Within hybrid DFT (HSE06), a (010)-oriented monoclinic Mg2TaN3 surface in C2/m (13.9 Å film) is found to have an electron affinity of 3.88 eV.
a (100)-oriented orthorhombic HfCoGe surface in Pnma (12.8 Å film) was studied in DFT-PBEsol, where its density of states within about 0.2 eV of the Fermi level equals 0.720 states/eV per atom.
Within DFT-PBEsol, substitutional Ba on the Gd site (Ba_Gd) (site 2 of 2) in hexagonal gadolinium indate (1 in 6) is found to have a net spin moment of the cell of 34 μB and a largest spin moment on one atom of 6.849 μB.
a (11-20)-oriented rhombohedral Ti2Mo3 surface in R-3m (11.0 Å film) was studied in DFT (r2SCAN), where its surface energy equals 2.51 J/m².
The (0001) face of hexagonal AmCl3 (americium(III) chloride) in P6_3/m (4.1 Å film) was studied in PBEsol+U, where its electron affinity equals 5.32 eV.
Within hybrid DFT (HSE06), the (010) surface of LaCrS3 in Pnma (5.7 Å film) is found to have a net magnetic moment of 0.60 μB per atom.
Within hybrid DFT (HSE06), cubic Ba2NbSnO6 in Fm-3m is found to have a calculated band gap of 0.00 eV.
Within DFT-PBEsol, a (010)-oriented monoclinic ordered Zr0.5Ti0.5O2 surface in P2/c (10.2 Å film) is found to have a mean distance to the nearest neighbour of 1.905 Å, a distance between the film's outermost nuclei of 9.549 Å and a shortest distance between two atoms of 1.818 Å.